1. Ba2Pt4SnBi3 (P-4m2): r2SCAN+rVV10 interband part of Im ε(ω) at a photon energy of 0.5 eV 62, interband part of Im ε(ω) at a photon energy of 0.75 eV 35, interband part of Im ε(ω) at a photon energy of 1 eV 23, interband part of Im ε(ω) at a photon energy of 1.25 eV 17, interband part of Im ε(ω) at a photon energy of 1.5 eV 18, interband part of Im ε(ω) at a photon energy of 2 eV 15
2. GeTe (Pnma, #62): r2SCAN+rVV10 mh* along c 0.16 m0, hole mass along the b-axis 0.21 m0, effective mass of holes in the a direction 1.1 m0; vs measured: GeTe (R3m): hole mass 0.3 m_e (2e+20 carriers per cm³, density-of-states)
3. Ba3SrLa2Te6 (C2/m): r2SCAN+rVV10 5p orbital population per Ba atom (occupied states) 6.0, centre of gravity of the occupied Ba 5p states with respect to the Fermi energy -14.67 eV, 5d orbital population per La atom (occupied states) 2.1, 4f orbital population per La atom (occupied states) 0.2, centre of gravity of the occupied La 4f states with respect to the Fermi energy -2.66 eV, 5s orbital population per Te atom (occupied states) 1.8
4. Pt3Fe5 (Cmmm, #65): r2SCAN 3d orbital population per Fe atom (occupied states) 6.6, centre of gravity of the occupied Fe 3d states with respect to the Fermi energy -3.08 eV, 5d orbital population per Pt atom (occupied states) 9.1, centre of gravity of the occupied Pt 5d states with respect to the Fermi energy -3.86 eV
5. PaTl2F7 (C2/c, #15): r2SCAN energy separation between the two highest valence bands 0.00 eV
6. ScGaBr4 (C2/m): r2SCAN+rVV10 formation energy relative to the convex hull 88 meV/atom, cohesive energy 3.62 eV atom⁻¹, crystal density 3.95 g/cm³
7. In9Ag2Ca3 (Immm, #71): r2SCAN 4d orbital population per Ag atom (occupied states) 9.8, centre of gravity of the occupied Ag 4d states with respect to the Fermi energy -5.37 eV, 5s orbital population per In atom (occupied states) 1.2, centre of gravity of the occupied In 5s states with respect to the Fermi energy -6.04 eV, 5p orbital population per In atom (occupied states) 2.4, centre of gravity of the occupied In 5p states with respect to the Fermi energy -3.03 eV
8. Y6Si2PSe3 (C2/m, #12): r2SCAN intensity reflection coefficient at 450 nm 31 %, intensity reflection coefficient at 550 nm 32 %, intensity reflection coefficient at 633 nm 35 %, intensity reflection coefficient at 650 nm 36 %